Within r2SCAN on r2SCAN+rVV10 geometries, a surface O atom (bonded to Hf, and to C of the adsorbate; accepting an H bond from O; 0.2 Å above the adsorbate-free surface's top heavy atom) beside reacted hexafluorobutadiene (split into F (on Hf) and C4F5 (on O)) on hydroxylated m-HfO2(-111) with 2.3 terminal OH, 2.3 bridging OH and 2.3 H2O per nm² (surface coverage 0.76 nm⁻²) (remark: other products may be lower) is found to have a ground-state q_Bader(O) of -1.27 e and an O Bader charge (core-hole state, incl. hole charge) of -0.74 e.